We ran RPBE on r2SCAN+rVV10 geometries on Y/h-BN free-standing monolayer with a pentagon-heptagon grain boundary, tilt angle 21.8°, homoelemental N-N bonds (one Y atom) (remark: the same calculation in r2SCAN+rVV10 missed its lab check) and found that its depth of the deepest binding site below the free-atom energy (positive if bound) is 3.40 eV and its ΔE at the most stable site, relative to an adatom on the defect-free sheet is -3.45 eV.
We ran RPBE on rescaled r2SCAN geometries on the Ni_Cu + N_i defect complex in Cu (space group Fm-3m, #225) (1.80 Å pair in a 108-site cell, 4 host atoms common to both first shells, N–Cu coordination number 5) (remark: not checked against measurements) and found that its binding energy of the complex (positive if association is favoured) is 0.329 eV.
When the C-H pair (interstitial C and interstitial H) in Mo (space group Im-3m) (108-site supercell, 3.92 Å apart, sharing 1 host neighbour, C beside 6 Mo, H beside 4 Mo) is calculated with RPBE on rescaled r2SCAN geometries (remark: not checked against measurements; the interaction reaches far, so further shells and periodic images may matter), the binding energy of the complex (positive if association is favoured) is 0.098 eV.
We ran PBEsol on rescaled r2SCAN geometries on the Mn_Ru + H_i defect complex in Ru (space group P63/mmc, #194) (supercell, N_sites = 96) (remark: not checked against measurements; the functionals find different magnetic states) and found that its Eb of the most stable configuration found (Eb > 0 for attraction) is 0.113 eV.
We ran PBEsol on rescaled r2SCAN geometries on the C-O pair (interstitial C and interstitial O) in RuAl (space group Pm-3m) (CsCl type structure, 108-site supercell) (remark: not checked against measurements) and found that its Eb of the most stable configuration found (Eb > 0 for attraction) is -0.017 eV.
We ran rev-vdW-DF2 on r2SCAN+rVV10 geometries on single Ga atom on freestanding 1T-ZrS2 monolayer with two S vacancies at nearest sites on opposite faces (remark: the same calculation in r2SCAN+rVV10 missed its lab check; the empty opening is metastable) and found that its depth of the deepest binding site below the free-atom energy (positive if bound) is 2.33 eV and its ΔE at the most stable site, relative to an adatom on the defect-free sheet is 0.19 eV.
We ran r²SCAN on the substitutional Mn-Mn pair on Ir sites in Ir (space group Fm-3m, #225) (separated by 4.72 Å in a supercell with 108 lattice sites, nominal site-to-site distance 4.72 Å, 2 host atoms adjacent to both, local moments oppositely aligned) (remark: this method missed its lab check on indium's pairs in Cu and Ag) and found that its binding energy of the complex (positive if association is favoured) is -0.017 eV.
When one In atom on suspended monolayer 1H-MoS2 where the two S atoms of one column are both exchanged for O is calculated with HSE06+rVV10 on r2SCAN+rVV10 geometries (remark: the same calculation in r2SCAN+rVV10 missed its lab check), the depth of the deepest binding site below the free-atom energy (positive if bound) is 1.94 eV, the energy of the transition state for crossing the sheet, with the free atom as zero is 3.94 eV, the ΔE at the most stable site, relative to an adatom on the defect-free sheet is -0.45 eV and the saddle-point energy for permeation through the sheet, relative to an adatom on the pristine sheet is 5.43 eV.
We ran RPBE on r2SCAN+rVV10 geometries on one Hf atom on a free-standing trigonal-prismatic (1H) MoTe2 monolayer missing one Te atom from its upper face (remark: the same calculation in r2SCAN+rVV10 missed its lab check) and found that its depth of the deepest binding site below the free-atom energy (positive if bound) is 6.09 eV, its energy of the transition state for crossing the sheet, with the free atom as zero is -3.59 eV, its ΔE at the most stable site, relative to an adatom on the defect-free sheet is -4.79 eV and its saddle-point energy for permeation through the sheet, relative to an adatom on the pristine sheet is -2.30 eV.
We ran rev-vdW-DF2 on r2SCAN+rVV10 geometries on one C atom on defective freestanding ML 1H-MoS2 (single S vacancy in the top plane) (remark: barely checked against measurements; a lower site may be missing) and found that its energy released on binding the free atom at its most stable site is 6.95 eV.